Compound & Symmetry & Case & Functional & Remark & Effective mass of electrons [mₑ] \\
\hline
BaZrTi2O7 & C2 & - & SCAN+rVV10 & - & 2.18 \\
ordered Sr0.5Ca0.5WO4 & I-4 & - & TPSS & doubtful & 3.40 \\
C10H6I6N2O2 & P-1 & - & HSE06+D3(BJ) & doubtful & 3.71 \\
CdBi2S4 & R-3m & uniaxially strained by +1.5% along [1-100], zero transverse strain & HSE06+D3 & - & 0.25 \\
SiF4 & C2/c & - & MGGAC & - & 0.63 \\
Sr2SnI6 & R-3m & - & r²SCAN+rVV10 & - & 0.42 \\
Cs2SnCl3Br & I4mm & - & EV93 & - & 0.30 \\
thiourea (CH4N2S) phase VI & - & external pressure of 1.5 GPa & rVV10 & doubtful: the result may have an error that comes from the set-up or the analysis & 1.86 \\
SnC2N2Se2 & P-1 & - & HLE16 & doubtful & 1.75 \\
PN2Cl5 & P1 & external pressure of 1.5 GPa & HSE06+D3 & doubtful & 2.52 \\
SnBi4S7 & Cm & - & rev-vdW-DF2 & - & 0.24 \\
Pb2MgSTeSe & Cm & - & optPBE-vdW & doubtful & 0.25 \\
LiNbO2 & P63/mmc & +1.5% uniaxial strain along [1-100] & HSE06 & - & 1.31 \\
ordered In0.5Al0.5Cl3 & C2 & - & rev-vdW-DF2 & - & 0.75 \\
NiAs-type BeSe & - & - & HISS & - & 0.36 \\
Ta2MoO8 & Cmm2 & - & WC & doubtful & 3.04 \\
ordered CdS0.25Se0.5Te0.25 & Pmm2 & external pressure of 2 GPa & PBEsol & - & 0.06 \\
C8H14O6Se2 & P-1 & - & r²SCAN+D3(BJ)-ATM & doubtful & 1.62 \\
MgYNO & Pca21 & - & mBJ & - & 0.40 \\
ordered Ga0.5Al0.5P0.5Sb0.5 & Pmc21 & - & WC & doubtful: the gap is so narrow that the bands may be inverted & 0.12 \\
Sc2InGaO6 & R3 & - & r²SCAN & - & 0.43 \\
MgCd3STe3 & P3m1 & - & r²SCAN & - & 0.14 \\
ordered Sr2Sn0.75Ge0.25P2 & P1 & fixed Ba8Sn3GeP8 cell & PBEsol & doubtful & 0.47 \\
CaS2C2O6H6 & R-3 & fixed CaS2C2O6F6 cell & PBEsol+D3(BJ) & - & 0.86 \\